## CaPd4Sn12 [Im-3]
r²SCAN results
g(EF): 0.45 per eV per atom